First-principles data

compound & space group & functional & result \\
\hline
rhombohedral Bi2 Cs3 K2 Li1 & R3̄m & mBEEF & volume 45.3 Å³ per atom \\
LaNi2Ga & P63/mmc & PET-OMat-S (machine-learned potential) & elastic stiffness c44 19.31 GPa; Poisson's ratio (Voigt–Reuss–Hill average) 0.333; vL (polycrystal) 4.061 km/s; speed of sound (shear waves, polycrystal) 2.031 km/s; θD^el 257.2 K \\